Compound & System & Method & Remark & Segregation energy from an interstitial site in bulk NiSi2 (negative if bound) (most stable site) [eV] \\
\hline
O on an interstitial site of the Si-terminated NiSi$_{2}$(111) / N-terminated TiN(111) coincidence interface & 1 solute per 0.88 nm², 7:12 surface unit cell match, twist angle 10.9°, TiN strain -2.8% and -2.8% & DFT-r2SCAN & not checked against measurements; an idealized interface, with no sites tried inside the TiN & -1.76 \\